Simulation summary

According to r2SCAN+rVV10, the (102) surface of Ho2Mg (No. 139) has a vacuum work function of 3.4 eV.